clean W(110) compared with amorphous HfO2 with an OH density of 6.7 nm⁻², initial uptake of tetrakis(dimethylamido)hafnium after the inhibitor (dimethylamino)trimethylsilane (100 Pa; a layer with a one-molecule gap in each cell wherever it stays), precursor at 10 Pa / transition-state theory on rev-vdW-DF2//r²SCAN+rVV10 (no better than guessing on published processes) (remark: this method missed its lab check on sticking probabilities; first steps on ideal surfaces, not a film's selectivity; one patch of a glass that a learned potential made; this approach missed its lab check on selectivity; uptake on HfO2 is rough; uptake on W(110) may be too high) / log10 of the uptake selectivity for W(110) over HfO2 (ratio of rates) at 150 °C: 3.1 / log10 of the uptake selectivity for W(110) over HfO2 (ratio of rates) at 250 °C: 4.3